First-principles data

crystal; case; theory; remark; result
wurtzite ZnO with 50% Mg on the cation sublattice; (0001) epitaxial film, -1% biaxial strain, alloy modeled by one Zn24Mg24O48 SQS; r2SCAN+rVV10; -; "average Born dynamical charge of Zn transverse to the c axis 1.96 e; Z*_33(Zn), mean, with axis 3 along c 2.03 e; average Born dynamical charge of Mg transverse to the c axis 1.87 e; Z*_33(Mg), mean, with axis 3 along c 1.94 e; average Born dynamical charge of O transverse to the c axis -1.92 e; Z*_33(O), mean, with axis 3 along c -1.98 e"
wz-ZnO with 6.25% of the O sites vacant and no compensating defects; Zn48O45 supercell, cell shape and volume relaxed to zero stress; r2SCAN+rVV10; -; "average Born dynamical charge of Zn transverse to the c axis 2.03 e; Z*_33(Zn), mean, with axis 3 along c 2.09 e; average Born dynamical charge of O transverse to the c axis -2.17 e; Z*_33(O), mean, with axis 3 along c -2.23 e"
wurtzite ZnO with Cd on 33.3% of the cation sites; stress-free, one quasi-random Zn32Cd16O48 cell; r2SCAN+rVV10; -; "average Born dynamical charge of Zn transverse to the c axis 2.16 e; Z*_33(Zn), mean, with axis 3 along c 2.18 e; average Born dynamical charge of Cd transverse to the c axis 2.24 e; Z*_33(Cd), mean, with axis 3 along c 2.28 e; average Born dynamical charge of O transverse to the c axis -2.19 e; Z*_33(O), mean, with axis 3 along c -2.21 e"
wurtzite ZnO with Li on 16.7% of the cation sites and B on 16.7% of the cation sites; stress-free, one quasi-random Zn32Li8B8O48 cell; r2SCAN+rVV10; -; "average Born dynamical charge of Zn transverse to the c axis 2.03 e; Z*_33(Zn), mean, with axis 3 along c 2.12 e; average Born dynamical charge of Li transverse to the c axis 1.04 e; Z*_33(Li), mean, with axis 3 along c 1.05 e; average Born dynamical charge of B transverse to the c axis 2.27 e; Z*_33(B), mean, with axis 3 along c 2.44 e"
wurtzite ZnO with 8.33% Ca on the cation sublattice; (0001) epitaxial film, +3% biaxial strain, alloy modeled by one Zn44Ca4O48 SQS; r2SCAN+rVV10; -; "average Born dynamical charge of Zn transverse to the c axis 2.11 e; Z*_33(Zn), mean, with axis 3 along c 2.11 e; average Born dynamical charge of Ca transverse to the c axis 2.23 e; Z*_33(Ca), mean, with axis 3 along c 2.42 e; average Born dynamical charge of O transverse to the c axis -2.12 e; Z*_33(O), mean, with axis 3 along c -2.13 e"
P42/nmc-phase ZrO2 whose cation sites are 6.25% Zn and whose O sites are 3.12% vacant, the vacancies compensating the dopant; 0 GPa, Zr30Zn2O62 quasirandom supercell, single configuration; r2SCAN+rVV10; -; "⟨Z*⟩ of Zn 2.41 e; ⟨Z*⟩ of Zr 5.37 e; ⟨Z*⟩ of O -2.68 e"
Na-Al co-doped wurtzite ZnO with 8.33% Na and 8.33% Al on the cation sites; 0 GPa, Zn40Na4Al4O48 quasirandom supercell, single configuration; r2SCAN+rVV10; -; "average Born dynamical charge of Zn transverse to the c axis 2.06 e; Z*_33(Zn), mean, with axis 3 along c 2.09 e; average Born dynamical charge of Na transverse to the c axis 1.00 e; Z*_33(Na), mean, with axis 3 along c 1.04 e; average Born dynamical charge of Al transverse to the c axis 2.70 e; Z*_33(Al), mean, with axis 3 along c 2.73 e"
Zn-Si co-doped wurtzite Al0.75Sc0.25N with 8.33% Zn and 8.33% Si on the cation sites; 0 GPa, Al28Sc12Si4Zn4N48 quasirandom supercell, single configuration; r2SCAN+rVV10; -; "average Born dynamical charge of Zn transverse to the c axis 1.85 e; Z*_33(Zn), mean, with axis 3 along c 1.96 e; average Born dynamical charge of N transverse to the c axis -2.71 e; Z*_33(N), mean, with axis 3 along c -2.87 e"
wurtzite-structure ZnO; film orientation (0001), biaxial strain ε = +2%; r2SCAN+rVV10; -; "average Born dynamical charge of Zn transverse to the c axis 2.11 e; Z*_33(Zn), mean, with axis 3 along c 2.12 e; average Born dynamical charge of O transverse to the c axis -2.11 e; Z*_33(O), mean, with axis 3 along c -2.12 e"
wurtzite ZnO doped with Hf (4.17% of cation sites), charge-compensated by cation vacancies (4.17% of cation sites); 0 GPa, Zn44Hf2O48 quasirandom supercell, single configuration; r2SCAN+rVV10; -; "average Born dynamical charge of Zn transverse to the c axis 2.08 e; Z*_33(Zn), mean, with axis 3 along c 2.13 e; average Born dynamical charge of Hf transverse to the c axis 3.86 e; Z*_33(Hf), mean, with axis 3 along c 4.51 e; average Born dynamical charge of O transverse to the c axis -2.07 e; Z*_33(O), mean, with axis 3 along c -2.14 e"
P42/nmc-phase HfO2 whose cation sites are 9.38% Zn and whose O sites are 4.69% vacant, the vacancies compensating the dopant; 0 GPa, Hf29Zn3O61 quasirandom supercell, single configuration; r2SCAN+rVV10; the tetragonal cell is distorted, and is tetragonal only on average; "⟨Z*⟩ of Zn 2.33 e; ⟨Z*⟩ of Hf 5.15 e; ⟨Z*⟩ of O -2.56 e"
wurtzite ZnO with 33.3% Mg on the cation sublattice; (0001) epitaxial film, +2% biaxial strain, alloy modeled by one Zn32Mg16O48 SQS; r2SCAN+rVV10; -; "average Born dynamical charge of Zn transverse to the c axis 2.04 e; Z*_33(Zn), mean, with axis 3 along c 2.06 e; average Born dynamical charge of Mg transverse to the c axis 1.89 e; Z*_33(Mg), mean, with axis 3 along c 2.00 e; average Born dynamical charge of O transverse to the c axis -1.99 e; Z*_33(O), mean, with axis 3 along c -2.04 e"
Pca2₁ Hf0.5Zr0.5O2 with 9.38% Zn on cation sites, compensated by vacancies on 4.69% of O sites; 0 GPa, Zr15Hf14Zn3O61 quasirandom supercell, single configuration; r2SCAN+rVV10; -; "⟨Z*⟩ of Zn 2.45 e; ⟨Z*⟩ of Hf 5.14 e; ⟨Z*⟩ of Zr 5.29 e; ⟨Z*⟩ of O -2.60 e"
P42/nmc-phase ZrO2 whose cation sites are 3.12% Zn and whose O sites are 1.56% vacant, the vacancies compensating the dopant; 0 GPa, Zr31ZnO63 quasirandom supercell, single configuration; r2SCAN+rVV10; -; "⟨Z*⟩ of Zn 2.35 e; ⟨Z*⟩ of Zr 5.42 e; ⟨Z*⟩ of O -2.70 e"
Li-In co-doped wurtzite ZnO with 4.17% Li and 4.17% In on the cation sites; 0 GPa, Zn44Li2In2O48 quasirandom supercell, single configuration; r2SCAN+rVV10; -; "average Born dynamical charge of Zn transverse to the c axis 2.09 e; Z*_33(Zn), mean, with axis 3 along c 2.13 e; average Born dynamical charge of Li transverse to the c axis 1.04 e; Z*_33(Li), mean, with axis 3 along c 1.07 e; average Born dynamical charge of In transverse to the c axis 2.90 e; Z*_33(In), mean, with axis 3 along c 3.01 e"
P42/nmc-phase Hf0.5Zr0.5O2 whose cation sites are 6.25% Zn and whose O sites are 3.12% vacant, the vacancies compensating the dopant; 0 GPa, Hf15Zr15Zn2O62 quasirandom supercell, single configuration; r2SCAN+rVV10; -; "⟨Z*⟩ of Zn 2.41 e; ⟨Z*⟩ of Hf 5.22 e; ⟨Z*⟩ of Zr 5.33 e; ⟨Z*⟩ of O -2.63 e"
wurtzite Zn0.67Mg0.33O with Ga on 12.5% of the cation sites and compensating vacancies on 6.25% of the cation sites; stress-free, one quasi-random Zn23Mg16Ga6O48 cell; r2SCAN+rVV10; -; "average Born dynamical charge of Zn transverse to the c axis 2.00 e; Z*_33(Zn), mean, with axis 3 along c 2.03 e; average Born dynamical charge of Mg transverse to the c axis 1.90 e; Z*_33(Mg), mean, with axis 3 along c 1.99 e; average Born dynamical charge of Ga transverse to the c axis 2.70 e; Z*_33(Ga), mean, with axis 3 along c 2.79 e"
t-phase ZrO2 (space group P42/nmc) with 3.12 cation% Zn and 3.12 cation% Mo; 0 GPa, Zr30ZnMoO64 quasirandom supercell, single configuration; r2SCAN+rVV10; -; "⟨Z*⟩ of Zn 2.53 e; ⟨Z*⟩ of Zr 5.45 e; ⟨Z*⟩ of Mo 5.92 e; ⟨Z*⟩ of O -2.69 e"
wurtzite ZnO doped with La (12.5% of cation sites), charge-compensated by cation vacancies (6.25% of cation sites); 0 GPa, Zn39La6O48 quasirandom supercell, single configuration; r2SCAN+rVV10; the cell is held, and may deform if free; "average Born dynamical charge of Zn transverse to the c axis 2.06 e; Z*_33(Zn), mean, with axis 3 along c 2.11 e; average Born dynamical charge of La transverse to the c axis 4.03 e; Z*_33(La), mean, with axis 3 along c 4.13 e; average Born dynamical charge of O transverse to the c axis -2.18 e; Z*_33(O), mean, with axis 3 along c -2.23 e"
wurtzite ZnO with Na on 25% of the cation sites and Ga on 25% of the cation sites; stress-free, one quasi-random Zn24Na12Ga12O48 cell; r2SCAN+rVV10; the gap is narrow, which makes responses unsure; "average Born dynamical charge of Zn transverse to the c axis 2.02 e; Z*_33(Zn), mean, with axis 3 along c 2.08 e; average Born dynamical charge of Na transverse to the c axis 1.00 e; Z*_33(Na), mean, with axis 3 along c 1.04 e; average Born dynamical charge of Ga transverse to the c axis 2.71 e; Z*_33(Ga), mean, with axis 3 along c 2.74 e"
wurtzite ZnO with 33.3% Mg on the cation sublattice; 0 GPa, Zn32Mg16O48 quasirandom supercell, single configuration; r2SCAN+rVV10; -; "average Born dynamical charge of Zn transverse to the c axis 2.01 e; Z*_33(Zn), mean, with axis 3 along c 2.06 e; average Born dynamical charge of Mg transverse to the c axis 1.89 e; Z*_33(Mg), mean, with axis 3 along c 1.97 e; average Born dynamical charge of O transverse to the c axis -1.97 e; Z*_33(O), mean, with axis 3 along c -2.03 e"
wurtzite ZnO with 25% Be on the cation sublattice; (0001) epitaxial film, +2% biaxial strain, alloy modeled by one Zn36Be12O48 SQS; r2SCAN+rVV10; -; "average Born dynamical charge of Zn transverse to the c axis 2.06 e; Z*_33(Zn), mean, with axis 3 along c 2.12 e; average Born dynamical charge of Be transverse to the c axis 1.96 e; Z*_33(Be), mean, with axis 3 along c 1.95 e; average Born dynamical charge of O transverse to the c axis -2.03 e; Z*_33(O), mean, with axis 3 along c -2.07 e"
Zn-Si co-doped wurtzite Al0.67Sc0.33N with 8.33% Zn and 8.33% Si on the cation sites; 0 GPa, Al24Sc16Si4Zn4N48 quasirandom supercell, single configuration; r2SCAN+rVV10; -; "average Born dynamical charge of Zn transverse to the c axis 1.84 e; Z*_33(Zn), mean, with axis 3 along c 2.00 e; average Born dynamical charge of N transverse to the c axis -2.76 e; Z*_33(N), mean, with axis 3 along c -2.93 e"